Calculated properties

Calculations on TaCo2Ag (space group #123) with DFT-r2SCAN (remark: without LO-TO splitting) yield a highest optical phonon frequency at Γ of 264 cm⁻¹.

With PET-OMAD-S (machine-learned potential), we obtain for β′-TiNi2Al (remark: without LO-TO splitting) a highest optical phonon frequency at Γ of 321 cm⁻¹.

Calculations on cristobalite-type boron arsenate with DFT-PBEsol (remark: without LO-TO splitting) yield a highest optical phonon frequency at Γ of 941 cm⁻¹.

Calculations on half-Heusler LiAlSi ((110) in-plane biaxial strain of +2%, no out-of-plane cell relaxation) with DFT (LDA) (remark: without LO-TO splitting) yield a highest optical phonon frequency at Γ of 371 cm⁻¹.

Calculations on zinc-blende BeS (space group F-43m) (+3% uniaxial strain along [111]) with PET-OMAD-S (machine-learned potential) (remark: without LO-TO splitting) yield a highest optical phonon frequency at Γ of 566 cm⁻¹.

With DFT-PBEsol, we obtain for osmium (Os) (space group #194) (remark: without LO-TO splitting) a highest optical phonon frequency at Γ of 222 cm⁻¹.

Calculations on omega-titanium (external pressure of 3 GPa) with GFN1-xTB (tight binding) (remark: without LO-TO splitting) yield a highest optical phonon frequency at Γ of 289 cm⁻¹.

With PW91, we obtain for ZrPtGe (space group #216) (remark: without LO-TO splitting) a highest optical phonon frequency at Γ of 201 cm⁻¹.